DFT results

compound, symmetry, case, theory, remark, result
K₂MnH₆, Fm-3m, "(110) face, 5.7 Å thick", r²SCAN+SOC, doubtful: it includes the strain energy of another functional's geometry, surface energy 0.2 J/m2
Cd₆S₅Se, P31m, -, DD-RSH-CAM, -, calculated widest gap near the Fermi level 2.462 eV; calculated gap between filled and empty levels 2.462 eV
InGaNAs, Pmc21, "(110) surface, 13.2 Å film", r²SCAN+D4, -, ionization potential 5.3 eV
Y₄In₂O, I4/mmm, "neutral yttrium-on-indium antisite, 35-atom cell, chemical potentials of the pure elements", r²SCAN+D3(BJ), -, formation energy 3.6 eV
LiTiP₂O₇, P2₁, "neutral titanium-site vacancy, 44 atoms per supercell", r²SCAN+rVV10, -, net spin moment of the cell 0.000 μB; largest spin moment on one atom 0.000 μB
Au6CuIn2, P42/mnm, "(100) surface, 8.8 Å film", DFT-r2SCAN, -, density of states within about 0.2 eV of the Fermi level 0.362 states/eV per atom
V₅Cr, P6₃/mmc, "neutral vanadium-site vacancy (16-fold site), 36 atoms per supercell", DFT-PBEsol, -, density of states within about 0.4 eV of the Fermi level 1.004 states/eV per atom
Ti₅Cu₃Al₂, P3m1, "neutral aluminum-on-titanium antisite (site 4 of 5), 40-atom cell, chemical potentials of the pure elements", DFT-PBEsol, -, formation energy -0.8 eV
Pd3ZnIn2, P4/mmm, "Ni substituting for Pd (next to 4 In, 6 Pd and 4 Zn), 1 in 12", DFT-PBEsol, -, substitution energy 0.9 eV
La₂Rh₄GaSn₃, P-4m2, "neutral rhodium-site vacancy (site 2 of 3), 30-atom cell, chemical potentials of the pure elements", PET-OMAD-S (machine-learned potential), -, formation energy 0.9 eV
Sc₄GaC₂Sb, P-6m2, -, MACE-MPA-0 (machine-learned potential), -, elastic constant C44 48.72 GPa; Poisson's ratio (Hill average) 0.238; longitudinal speed of sound in a polycrystal 5.802 km/s; transverse speed of sound in a polycrystal 3.404 km/s; elastic Debye temperature 430.8 K
Ca₃Al₂O₆, I4/mmm, "(101) face, 3.6 Å thick", DFT-PBEsol, -, calculated band gap 3.2 eV
FeCoNi3, P3m1, -, PBEsol+DMFT, -, largest lasting moment of a d shell in the paramagnet 1.796 μB; largest instantaneous moment of a d shell 2.368 μB
SnSb2Te4, R-3m, "Pd substituting for Sb, 1 in 8", DFT-PBEsol, doubtful: it includes the strain energy of another functional's geometry, substitution energy 0.4 eV
Co₄Rh₂Ni₅, P1, -, DFT-HSE06, doubtful: it includes the strain energy of another functional's geometry, energy of mixing from Rh6Ni5 and Co6Ni5 in the P-1 structure -36.14 meV/atom
InGa₅Al₂N₈, P-42m, "neutral aluminum-site vacancy (site 2 of 2), 32 atoms per supercell", DFT-PBEsol, -, net spin moment of the cell 3 μB; largest spin moment on one atom 0.518 μB
Sr2In2O5, C2/m, "(100) surface, 14.4 Å film", DFT-PBEsol, -, calculated smallest direct gap 1.786 eV
TaRu₃, Pm-3m, -, DFT-r2SCAN, -, density of states within about 0.4 eV of the Fermi level 1.060 states/eV per atom
TiNbSi, P-62m, "(10-10) surface, 5.9 Å film", DFT-PBEsol, -, calculated band gap 0.0 eV
SrLaCuSe₃, P2₁/m, -, r²SCAN+SOC, -, calculated smallest direct gap 0.946 eV
Co₄N, Pm-3m, "iron dopant on a cobalt site (12-fold site), 1-in-32 replacement", OFR2, -, density of states within about 0.4 eV of the Fermi level 0.992 states/eV per atom; spin polarisation near the Fermi level -71.42 %; net spin moment of the cell 51.75 μB; largest spin moment on one atom 3.099 μB
Mg₄PbP₂As₂, P4/mmm, "germanium dopant on an arsenic site (4-fold site), 1-in-8 replacement", DFT-PBEsol, -, density of states within about 0.4 eV of the Fermi level 0.447 states/eV per atom
Ti2FePt2CuAl2, P-4m2, "Ni substituting for Cu, 1 in 4", DFT-PBEsol, -, substitution energy -0.4 eV
FeTi₂Si₂, C2/m, "(010) face, 7.5 Å thick", r²SCAN+rVV10, -, density of states within about 0.2 eV of the Fermi level 0.618 states/eV per atom; spin polarisation near the Fermi level -9.35 %; largest spin moment on one atom 2.457 μB